SrPd₂Ge₂ in I4/mmm, Ga replacing Ge, 1 out of 10 by r2SCAN meta-GGA -> N(E) within ~0.4 eV of EF 0.512 states/eV per atom
PtPdTe4 in P2/m, neutral Pt interstitial, 24-atom cell by GGA-PBEsol -> N(E) within ~0.4 eV of EF 0.449 states/eV per atom
rock-salt EuS in Fm-3m, Sb substituting for S, 12.5% Sb by GGA-PBEsol -> N(E) within ~0.4 eV of EF 0.906 states/eV per atom, near-EF spin polarization 89.48 %, total magnetic moment per cell 54.91 μB, highest spin magnetic moment among all atomic sites 6.741 μB
Mg₃ZnN in R3̄m, In replacing Zn, 1 out of 7 by GGA-PBE -> N(E) within ~0.4 eV of EF 0.317 states/eV per atom
ZrNb₃C₂N₂ in P3m1, neutral H interstitial defect, supercell of 32 atoms by r2SCAN meta-GGA -> N(E) within ~0.4 eV of EF 0.337 states/eV per atom
LaAlRu in Imma, neutral Ru vacancy, under +2.25% of biaxial strain in the (001) plane (on the ordered crystal's own axes), 24-atom cell by MS2 -> N(E) within ~0.4 eV of EF 0.658 states/eV per atom
HfVS4 in P2/m by DFT-LDA -> N(E) within ~0.4 eV of EF 0.548 states/eV per atom, near-EF spin polarization 43.20 %, highest spin magnetic moment among all atomic sites 0.716 μB
NbSSe, Br replacing Se in a sheet, 14.3% Br doping by GGA-PBEsol (remark: doubtful) -> N(E) within ~0.4 eV of EF 0.636 states/eV per atom
TaW3S6Te2 in P3m1, neutral Te vacancy (next to 3 W), 36-atom cell by PBE+D3(BJ) (remark: doubtful) -> N(E) within ~0.4 eV of EF 0.268 states/eV per atom
ordered AlTa₀.₅Nb₀.₅Te₄, 2D form by GGA-PBEsol -> N(E) within ~0.4 eV of EF 0.396 states/eV per atom, alloy formation energy referenced to the corresponding AlNbTe₄ and AlTaTe₄ sheets -0.319 meV per atom
Ta3VW2N6 in Pmm2 by GGA-PBEsol -> N(E) within ~0.4 eV of EF 0.341 states/eV per atom
Zr₂TaCo₂Si₃ in Cmc2₁, neutral vacancy on the Ta sublattice, supercell of 48 atoms by GGA-PBE -> N(E) within ~0.4 eV of EF 0.682 states/eV per atom
KLaAl₈ in C2/m, neutral vacancy on the Al sublattice (site 3 of 4), supercell of 30 atoms by GGA-PBE -> N(E) within ~0.4 eV of EF 0.345 states/eV per atom
PdTeSe in P3m1 by GGA-PBE -> N(E) within ~0.4 eV of EF 0.437 states/eV per atom
Sc₃V₃Tl₂C₂ in P4̄m2, Au replacing Tl (next to 8 Sc and 4 V), 12.5% Au doping by GGA-PBE -> N(E) within ~0.4 eV of EF 0.621 states/eV per atom, near-EF spin polarization 7.81 %, total magnetic moment per cell 12.31 μB, highest spin magnetic moment among all atomic sites 1.088 μB
Ta₃MoSe₈ in Cm, P replacing Se (site 7 of 8), 12.5% P doping by r²SCAN+D3(BJ) -> N(E) within ~0.4 eV of EF 0.510 states/eV per atom